DFT results

r2SCAN+rVV10 run on AgInS2 (Pna21), (010) surface finished: IP = 6.03 eV
DFT (r2SCAN) run on orthorhombic BiInO3(1 1 0) (#33) finished: IP = 5.65 eV